Formula  System  Theory  Remark  Result
HF-mediated Si–N bond cleavage in the SiF₃-N(SiH₃)₂ cluster model of SiN_x in water  no added explicit waters, c(etchant) = 1 mol dm⁻³, via an associative pathway  r²SCAN-D4/SMD//B3LYP-D4  this method missed its lab check; ωB97M-V's Si-N barriers are far below those from measured etch rates  Gibbs free energy barrier at 25 °C (largest rise from the reactants or any preceding minimum) 85.1 kJ mol⁻¹; log₁₀(k_TST/s⁻¹) per bond (25 °C, [etchant] = 1 M) -2.1
amorphous ternary oxide containing indium and zinc in a mole ratio of 5 to 1  Zn atom (bonded to 4 O; 3.54 Å from the defect) at interstitial H (charge +1; as a hydroxyl; nearest metals Zn at 2.5 Å, In at 2.6 Å, In at 2.7 Å, In at 2.9 Å and In at 3.1 Å)  HSE06 on r²SCAN geometries  such values missed their lab check; a learned potential made the glass  ⁶⁷Zn NMR quadrupolar coupling parameter C_Q 19.6 MHz